DFT results

1. half-Heusler DyPtBi, iodine at an interstitial site: DFT (r2SCAN) (remark: 4f moments left out) binding energy of a single interstitial I atom -3.57 eV, volume change on inserting one I atom 33.8 Å³, net cell magnetic moment change ΔM for one added I atom 0.00 μ_B